[LDA] beta-Pb3P2O8 (space group R-3m): electron effective mass = 0.53 m_e
[PET-MAD-S 1.6 (machine-learned potential)] YSc2InN4 (space group P4mm): elastic constant C44 = 128.5 GPa, Poisson's ratio (Hill average) = 0.213, longitudinal speed of sound in a polycrystal = 7.546 km/s, transverse speed of sound in a polycrystal = 4.555 km/s, elastic Debye temperature = 644.6 K